Simulation summary

## FeNi₄Al₅ (P4/mmm, No. 123)
r2SCAN results
B0: 160 GPa

## Sc₆SeO₁₂ (R3̄, No. 148)
r2SCAN results
B0: 184 GPa